PBEsol (partly with r²SCAN force constants) + T-matrix and Boltzmann transport gives the point defect Sr_Si in 3C-SiC (space group F-43m, cubic) (charge state +2, 2 unpaired electrons, free-carrier scattering neglected, defect concentration 1 × 10²⁰ cm⁻³, T = 300 K, RTA) (remark: the same calculation in r2SCAN missed its lab check on dopants that give free carriers; the defect's scattering is probably a little low; leaves out scattering by the defect's spin or reorientation; may not be converged in the phonon mesh; from a small supercell, whose images affect the defect strongly) a phonon frequency f_50 at 50% of the accumulated κph of 6.4 THz and a phonon MFP at 50% thermal conductivity accumulation of 91 nm.